r2SCAN gives Y4CTe2Se (P2/m) a ⟨ε2^inter⟩ (800–2500 nm) of 11.

r2SCAN predicts that La2IrPtIn4 intermetallic (Amm2) has a ⟨ε2^inter⟩ (800–2500 nm) of 26.

r2SCAN predicts that the titanium vanadium molybdenum boride TiV2Mo3B4 (Amm2) has a ⟨ε2^inter⟩ (800–2500 nm) of 46.

r2SCAN predicts that the hafnium aluminum germanide Hf4AlGe7 (I-4m2) has a ⟨ε2^inter⟩ (800–2500 nm) of 37.

r2SCAN gives HfIr6Zn5 intermetallic (Cmmm) a ⟨ε2^inter⟩ (800–2500 nm) of 24.

r2SCAN gives the vanadium ruthenium germanide V3Ru4Ge (R-3m) a ⟨ε2^inter⟩ (800–2500 nm) of 34.

r2SCAN predicts that the barium gold silicide Ba2AuSi (Cmcm) has a ⟨ε2^inter⟩ (800–2500 nm) of 18.

r2SCAN gives HfIr6Al5 intermetallic (Immm) a ⟨ε2^inter⟩ (800–2500 nm) of 27.